Relaxed structures from a DFT study of an ordered alloy with Te on 1 of 8 As sites in GaAs (F-43m); neutral Ga8As7Te cell of symmetry F-43m, in tension along [111]

They can include metastable forms, forms that only their symmetry keeps from distorting, and reference structures, such as a clean host or a free molecule. Many lattices were held, and may come from another functional.

The crystal with its guest (Ga8As7Te), relaxed in r2SCAN with the lattice free:
{"group": "Imm2", "cell": {"a": 8.158, "b": 8.161, "c": 11.54}, "sites": [["As", "2a", 0, 0, 0.8799], ["As", "2b", 0, 0.5, 0.3776], ["As", "2b", 0, 0.5, 0.8823], ["As", "8e", 0.2477, 0.2523, 0.1299], ["Ga", "4c", 0.2298, 0.5, 0.7448], ["Ga", "4c", 0.2479, 0, 0.7559], ["Ga", "4d", 0, 0.2479, 0.0038], ["Ga", "4d", 0, 0.2701, 0.5149], ["Te", "2a", 0, 0, 0.3798]]}

The crystal with its guest (Ga8As7Te), relaxed in r2SCAN with its tensile strain held at 1% and its other strains free:
{"group": "R3m", "cell": {"a": 8.131, "c": 20.189}, "sites": [["As", "3a", 0, 0, 0.3752], ["As", "9b", 0.0032, 0.5016, 0.3747], ["As", "9b", 0.1683, 0.3366, 0.2094], ["Ga", "3a", 0, 0, 0.0096], ["Ga", "3a", 0, 0, 0.4985], ["Ga", "9b", 0.0029, 0.5014, 0.9999], ["Ga", "9b", 0.18, 0.36, 0.8296], ["Te", "3a", 0, 0, 0.8756]]}

The crystal with its guest (Ga8As7Te), relaxed in r2SCAN with its tensile strain held at 2.5% and its other strains free:
{"group": "R3m", "cell": {"a": 8.104, "c": 20.488}, "sites": [["As", "3a", 0, 0, 0.3755], ["As", "9b", 0.0037, 0.5018, 0.3752], ["As", "9b", 0.1682, 0.3365, 0.2096], ["Ga", "3a", 0, 0, 0.0095], ["Ga", "3a", 0, 0, 0.4979], ["Ga", "9b", 0.0031, 0.5015, 0.9995], ["Ga", "9b", 0.1796, 0.3593, 0.8293], ["Te", "3a", 0, 0, 0.8764]]}

The crystal with its guest (Ga8As7Te), relaxed in r2SCAN with its tensile strain held at 5% and its other strains free:
{"group": "R3m", "cell": {"a": 8.063, "c": 20.988}, "sites": [["As", "3a", 0, 0, 0.6241], ["As", "9b", 0.0031, 0.5016, 0.1236], ["As", "9b", 0.1688, 0.3376, 0.9574], ["Ga", "3a", 0, 0, 0.5026], ["Ga", "3a", 0, 0, 0.9906], ["Ga", "9b", 0.0251, 0.5125, 0.5045], ["Ga", "9b", 0.1683, 0.3366, 0.3345], ["Te", "3a", 0, 0, 0.1226]]}

The crystal with its guest (Ga8As7Te), relaxed in r2SCAN with its tensile strain held at 7.5% and its other strains free:
{"group": "R3m", "cell": {"a": 8.034, "c": 21.488}, "sites": [["As", "3a", 0, 0, 0.6239], ["As", "9b", 0.0029, 0.5015, 0.1239], ["As", "9b", 0.1692, 0.3383, 0.957], ["Ga", "3a", 0, 0, 0.5031], ["Ga", "3a", 0, 0, 0.99], ["Ga", "9b", 0.0238, 0.5119, 0.5048], ["Ga", "9b", 0.1684, 0.3368, 0.3347], ["Te", "3a", 0, 0, 0.1218]]}

The crystal with its guest (Ga8As7Te), relaxed in r2SCAN with its tensile strain held at 10% and its other strains free:
{"group": "R3m", "cell": {"a": 8.009, "c": 21.988}, "sites": [["As", "3a", 0, 0, 0.6239], ["As", "9b", 0.0029, 0.5014, 0.1244], ["As", "9b", 0.1695, 0.339, 0.9566], ["Ga", "3a", 0, 0, 0.5036], ["Ga", "3a", 0, 0, 0.989], ["Ga", "9b", 0.023, 0.5115, 0.505], ["Ga", "9b", 0.1685, 0.337, 0.3347], ["Te", "3a", 0, 0, 0.1212]]}

The crystal with its guest (Ga8As7Te), relaxed in r2SCAN with its tensile strain held at 12.5% and its other strains free:
{"group": "R3m", "cell": {"a": 7.988, "c": 22.487}, "sites": [["As", "3a", 0, 0, 0.3759], ["As", "9b", 0.0063, 0.5032, 0.3769], ["As", "9b", 0.1682, 0.3364, 0.2083], ["Ga", "3a", 0, 0, 0.0122], ["Ga", "3a", 0, 0, 0.4961], ["Ga", "9b", 0.0038, 0.5019, 0.9989], ["Ga", "9b", 0.1779, 0.3558, 0.8283], ["Te", "3a", 0, 0, 0.8787]]}

The crystal with its guest (Ga8As7Te), relaxed in r2SCAN with its tensile strain held at 17.5% and its other strains free:
{"group": "R3m", "cell": {"a": 7.977, "c": 23.487}, "sites": [["As", "3a", 0, 0, 0.3768], ["As", "9b", 0.0089, 0.5045, 0.3782], ["As", "9b", 0.1676, 0.3352, 0.204], ["Ga", "3a", 0, 0, 0.0216], ["Ga", "3a", 0, 0, 0.4959], ["Ga", "9b", 0.0053, 0.5026, 0.0019], ["Ga", "9b", 0.1771, 0.3542, 0.8267], ["Te", "3a", 0, 0, 0.8735]]}

The crystal with its guest (Ga8As7Te), relaxed in r2SCAN with its tensile strain held at 16.25% and its other strains free:
{"group": "R3m", "cell": {"a": 7.975, "c": 23.237}, "sites": [["As", "3a", 0, 0, 0.6237], ["As", "9b", 0.0023, 0.5011, 0.1275], ["As", "9b", 0.1706, 0.3411, 0.9558], ["Ga", "3a", 0, 0, 0.5038], ["Ga", "3a", 0, 0, 0.9828], ["Ga", "9b", 0.0214, 0.5107, 0.5058], ["Ga", "9b", 0.169, 0.3381, 0.3326], ["Te", "3a", 0, 0, 0.1242]]}

The crystal with its guest (Ga8As7Te), relaxed in r2SCAN with its tensile strain held at 15% and its other strains free:
{"group": "R3m", "cell": {"a": 7.977, "c": 22.987}, "sites": [["As", "3a", 0, 0, 0.6237], ["As", "9b", 0.0025, 0.5013, 0.1265], ["As", "9b", 0.1703, 0.3406, 0.9561], ["Ga", "3a", 0, 0, 0.5038], ["Ga", "3a", 0, 0, 0.9849], ["Ga", "9b", 0.0217, 0.5109, 0.5055], ["Ga", "9b", 0.1689, 0.3378, 0.3334], ["Te", "3a", 0, 0, 0.1231]]}

The crystal with its guest (Ga8As7Te), relaxed in PBEsol with the lattice free:
{"group": "F-43m", "cell": {"a": 11.512}, "sites": [["As", "4d", 0.25, 0.25, 0.75], ["As", "24f", 0, 0, 0.2526], ["Ga", "16e", 0.1149, 0.1149, 0.1149], ["Ga", "16e", 0.126, 0.126, 0.626], ["Te", "4c", 0.25, 0.25, 0.25]]}

The crystal with its guest (Ga8As7Te), relaxed in PBEsol with its tensile strain held at 1% and its other strains free:
{"group": "R3m", "cell": {"a": 8.111, "c": 20.139}, "sites": [["As", "3a", 0, 0, 0.6247], ["As", "9b", 0.0036, 0.5018, 0.1238], ["As", "9b", 0.1685, 0.3371, 0.9587], ["Ga", "3a", 0, 0, 0.5015], ["Ga", "3a", 0, 0, 0.9903], ["Ga", "9b", 0.0267, 0.5134, 0.5037], ["Ga", "9b", 0.1681, 0.3362, 0.3334], ["Te", "3a", 0, 0, 0.1244]]}

The crystal with its guest (Ga8As7Te), relaxed in PBEsol with its tensile strain held at 2.5% and its other strains free:
{"group": "R3m", "cell": {"a": 8.082, "c": 20.438}, "sites": [["As", "3a", 0, 0, 0.6244], ["As", "9b", 0.0036, 0.5018, 0.1236], ["As", "9b", 0.1687, 0.3375, 0.9582], ["Ga", "3a", 0, 0, 0.502], ["Ga", "3a", 0, 0, 0.9906], ["Ga", "9b", 0.0262, 0.5131, 0.5041], ["Ga", "9b", 0.1682, 0.3365, 0.3339], ["Te", "3a", 0, 0, 0.1236]]}

The crystal with its guest (Ga8As7Te), relaxed in PBEsol with its tensile strain held at 5% and its other strains free:
{"group": "R3m", "cell": {"a": 8.04, "c": 20.936}, "sites": [["As", "3a", 0, 0, 0.624], ["As", "9b", 0.0034, 0.5017, 0.1234], ["As", "9b", 0.1691, 0.3382, 0.9575], ["Ga", "3a", 0, 0, 0.5027], ["Ga", "3a", 0, 0, 0.9906], ["Ga", "9b", 0.0251, 0.5125, 0.5046], ["Ga", "9b", 0.1684, 0.3367, 0.3347], ["Te", "3a", 0, 0, 0.1223]]}

The crystal with its guest (Ga8As7Te), relaxed in PBEsol with its tensile strain held at 7.5% and its other strains free:
{"group": "R3m", "cell": {"a": 8.009, "c": 21.435}, "sites": [["As", "3a", 0, 0, 0.6239], ["As", "9b", 0.0033, 0.5017, 0.1236], ["As", "9b", 0.1694, 0.3388, 0.9569], ["Ga", "3a", 0, 0, 0.5033], ["Ga", "3a", 0, 0, 0.9902], ["Ga", "9b", 0.0241, 0.512, 0.5049], ["Ga", "9b", 0.1684, 0.3368, 0.3349], ["Te", "3a", 0, 0, 0.1215]]}

The crystal with its guest (Ga8As7Te), relaxed in PBEsol with its tensile strain held at 10% and its other strains free:
{"group": "R3m", "cell": {"a": 7.985, "c": 21.933}, "sites": [["As", "3a", 0, 0, 0.6237], ["As", "9b", 0.0032, 0.5016, 0.1239], ["As", "9b", 0.1697, 0.3394, 0.9566], ["Ga", "3a", 0, 0, 0.5037], ["Ga", "3a", 0, 0, 0.9896], ["Ga", "9b", 0.0232, 0.5116, 0.5052], ["Ga", "9b", 0.1685, 0.3369, 0.3349], ["Te", "3a", 0, 0, 0.1209]]}

The crystal with its guest (Ga8As7Te), relaxed in PBEsol with its tensile strain held at 12.5% and its other strains free:
{"group": "R3m", "cell": {"a": 7.962, "c": 22.432}, "sites": [["As", "3a", 0, 0, 0.6237], ["As", "9b", 0.0031, 0.5016, 0.1246], ["As", "9b", 0.17, 0.34, 0.9564], ["Ga", "3a", 0, 0, 0.5038], ["Ga", "3a", 0, 0, 0.9887], ["Ga", "9b", 0.0224, 0.5112, 0.5053], ["Ga", "9b", 0.1686, 0.3372, 0.3347], ["Te", "3a", 0, 0, 0.1209]]}

The crystal with its guest (Ga8As7Te), relaxed in PBEsol with its tensile strain held at 15% and its other strains free:
{"group": "R3m", "cell": {"a": 7.95, "c": 22.93}, "sites": [["As", "3a", 0, 0, 0.6238], ["As", "9b", 0.003, 0.5015, 0.1255], ["As", "9b", 0.1703, 0.3406, 0.9562], ["Ga", "3a", 0, 0, 0.5039], ["Ga", "3a", 0, 0, 0.9873], ["Ga", "9b", 0.0217, 0.5108, 0.5054], ["Ga", "9b", 0.1687, 0.3374, 0.3341], ["Te", "3a", 0, 0, 0.1214]]}

The crystal with its guest (Ga8As7Te), relaxed in PBEsol with its tensile strain held at 17.5% and its other strains free:
{"group": "R3m", "cell": {"a": 7.947, "c": 23.429}, "sites": [["As", "3a", 0, 0, 0.3766], ["As", "9b", 0.0086, 0.5043, 0.3779], ["As", "9b", 0.168, 0.3361, 0.2056], ["Ga", "3a", 0, 0, 0.0174], ["Ga", "3a", 0, 0, 0.4956], ["Ga", "9b", 0.0045, 0.5023, 0.0009], ["Ga", "9b", 0.1773, 0.3547, 0.8271], ["Te", "3a", 0, 0, 0.8757]]}

The crystal with its guest (Ga8As7Te), relaxed in PBEsol with its tensile strain held at 20% and its other strains free:
{"group": "R3m", "cell": {"a": 7.952, "c": 23.927}, "sites": [["As", "3a", 0, 0, 0.3782], ["As", "9b", 0.0106, 0.5053, 0.3796], ["As", "9b", 0.1676, 0.3353, 0.2018], ["Ga", "3a", 0, 0, 0.0263], ["Ga", "3a", 0, 0, 0.4944], ["Ga", "9b", 0.0059, 0.5029, 0.0038], ["Ga", "9b", 0.1772, 0.3543, 0.8252], ["Te", "3a", 0, 0, 0.8698]]}

The crystal with its guest (Ga8As7Te), relaxed in PBEsol with its tensile strain held at 16.05% and its other strains free:
{"group": "R3m", "cell": {"a": 7.945, "c": 23.139}, "sites": [["As", "3a", 0, 0, 0.3763], ["As", "9b", 0.0081, 0.504, 0.3775], ["As", "9b", 0.1681, 0.3363, 0.2069], ["Ga", "3a", 0, 0, 0.0148], ["Ga", "3a", 0, 0, 0.4959], ["Ga", "9b", 0.0043, 0.5021, 0.9998], ["Ga", "9b", 0.1773, 0.3545, 0.8276], ["Te", "3a", 0, 0, 0.8778]]}

The crystal with its guest (Ga8As7Te), relaxed in RPBE with the lattice free:
{"group": "F-43m", "cell": {"a": 11.842}, "sites": [["As", "4c", 0.25, 0.25, 0.25], ["As", "24f", 0, 0, 0.2522], ["Ga", "16e", 0.1154, 0.1154, 0.8846], ["Ga", "16e", 0.1264, 0.1264, 0.3736], ["Te", "4d", 0.25, 0.25, 0.75]]}

The crystal with its guest (Ga8As7Te), relaxed in RPBE with its tensile strain held at 1% and its other strains free:
{"group": "R3m", "cell": {"a": 8.347, "c": 20.716}, "sites": [["As", "3a", 0, 0, 0.6247], ["As", "9b", 0.0031, 0.5015, 0.1241], ["As", "9b", 0.1682, 0.3365, 0.9586], ["Ga", "3a", 0, 0, 0.5018], ["Ga", "3a", 0, 0, 0.9907], ["Ga", "9b", 0.0255, 0.5128, 0.5035], ["Ga", "9b", 0.1686, 0.3373, 0.3333], ["Te", "3a", 0, 0, 0.1245]]}

The crystal with its guest (Ga8As7Te), relaxed in RPBE with its tensile strain held at 2.5% and its other strains free:
{"group": "R3m", "cell": {"a": 8.318, "c": 21.023}, "sites": [["As", "3a", 0, 0, 0.3756], ["As", "9b", 0.0035, 0.5017, 0.3751], ["As", "9b", 0.1682, 0.3364, 0.2094], ["Ga", "3a", 0, 0, 0.0093], ["Ga", "3a", 0, 0, 0.4978], ["Ga", "9b", 0.004, 0.502, 0.9997], ["Ga", "9b", 0.1792, 0.3584, 0.8295], ["Te", "3a", 0, 0, 0.8763]]}

The crystal with its guest (Ga8As7Te), relaxed in RPBE with its tensile strain held at 5% and its other strains free:
{"group": "R3m", "cell": {"a": 8.277, "c": 21.536}, "sites": [["As", "3a", 0, 0, 0.3759], ["As", "9b", 0.0041, 0.502, 0.3757], ["As", "9b", 0.1682, 0.3364, 0.2094], ["Ga", "3a", 0, 0, 0.0095], ["Ga", "3a", 0, 0, 0.4972], ["Ga", "9b", 0.0042, 0.5021, 0.9992], ["Ga", "9b", 0.1789, 0.3577, 0.8291], ["Te", "3a", 0, 0, 0.8772]]}

The crystal with its guest (Ga8As7Te), relaxed in RPBE with its tensile strain held at 7.5% and its other strains free:
{"group": "R3m", "cell": {"a": 8.243, "c": 22.049}, "sites": [["As", "3a", 0, 0, 0.6239], ["As", "9b", 0.0029, 0.5015, 0.1241], ["As", "9b", 0.169, 0.338, 0.9572], ["Ga", "3a", 0, 0, 0.503], ["Ga", "3a", 0, 0, 0.99], ["Ga", "9b", 0.0237, 0.5119, 0.5046], ["Ga", "9b", 0.1688, 0.3376, 0.3344], ["Te", "3a", 0, 0, 0.1222]]}

The crystal with its guest (Ga8As7Te), relaxed in RPBE with its tensile strain held at 10% and its other strains free:
{"group": "R3m", "cell": {"a": 8.221, "c": 22.562}, "sites": [["As", "3a", 0, 0, 0.6239], ["As", "9b", 0.0028, 0.5014, 0.1245], ["As", "9b", 0.1692, 0.3384, 0.957], ["Ga", "3a", 0, 0, 0.5032], ["Ga", "3a", 0, 0, 0.9892], ["Ga", "9b", 0.0232, 0.5116, 0.5048], ["Ga", "9b", 0.1689, 0.3377, 0.3342], ["Te", "3a", 0, 0, 0.1221]]}

The crystal with its guest (Ga8As7Te), relaxed in RPBE with its tensile strain held at 12.5% and its other strains free:
{"group": "R3m", "cell": {"a": 8.201, "c": 23.074}, "sites": [["As", "3a", 0, 0, 0.624], ["As", "9b", 0.0027, 0.5013, 0.1254], ["As", "9b", 0.1695, 0.3389, 0.9569], ["Ga", "3a", 0, 0, 0.5031], ["Ga", "3a", 0, 0, 0.9878], ["Ga", "9b", 0.0227, 0.5114, 0.5049], ["Ga", "9b", 0.1689, 0.3379, 0.3337], ["Te", "3a", 0, 0, 0.1226]]}

The crystal with its guest (Ga8As7Te), relaxed in RPBE with its tensile strain held at 15% and its other strains free:
{"group": "R3m", "cell": {"a": 8.195, "c": 23.587}, "sites": [["As", "3a", 0, 0, 0.6239], ["As", "9b", 0.0025, 0.5012, 0.1274], ["As", "9b", 0.1702, 0.3403, 0.9562], ["Ga", "3a", 0, 0, 0.5035], ["Ga", "3a", 0, 0, 0.983], ["Ga", "9b", 0.022, 0.511, 0.5054], ["Ga", "9b", 0.1692, 0.3384, 0.3324], ["Te", "3a", 0, 0, 0.1253]]}

The crystal with its guest (Ga8As7Te), relaxed in RPBE with its tensile strain held at 17.5% and its other strains free:
{"group": "R3m", "cell": {"a": 8.194, "c": 24.1}, "sites": [["As", "3a", 0, 0, 0.6226], ["As", "9b", 0.0016, 0.5008, 0.1302], ["As", "9b", 0.171, 0.342, 0.9549], ["Ga", "3a", 0, 0, 0.5041], ["Ga", "3a", 0, 0, 0.975], ["Ga", "9b", 0.0216, 0.5108, 0.507], ["Ga", "9b", 0.17, 0.3399, 0.3304], ["Te", "3a", 0, 0, 0.1306]]}

The crystal with its guest (Ga8As7Te), relaxed in RPBE with its tensile strain held at 16.25% and its other strains free:
{"group": "R3m", "cell": {"a": 8.192, "c": 23.843}, "sites": [["As", "3a", 0, 0, 0.3768], ["As", "9b", 0.0081, 0.5041, 0.3778], ["As", "9b", 0.1677, 0.3354, 0.2046], ["Ga", "3a", 0, 0, 0.0211], ["Ga", "3a", 0, 0, 0.4961], ["Ga", "9b", 0.006, 0.503, 0.0017], ["Ga", "9b", 0.1775, 0.355, 0.8271], ["Te", "3a", 0, 0, 0.8721]]}

The crystal with its guest (Ga8As7Te), relaxed in RPBE with its tensile strain held at 13.81% and its other strains free:
{"group": "R3m", "cell": {"a": 8.196, "c": 23.343}, "sites": [["As", "3a", 0, 0, 0.3762], ["As", "9b", 0.0064, 0.5032, 0.3768], ["As", "9b", 0.168, 0.336, 0.2069], ["Ga", "3a", 0, 0, 0.0149], ["Ga", "3a", 0, 0, 0.4965], ["Ga", "9b", 0.0049, 0.5025, 0.0002], ["Ga", "9b", 0.1779, 0.3557, 0.8282], ["Te", "3a", 0, 0, 0.876]]}
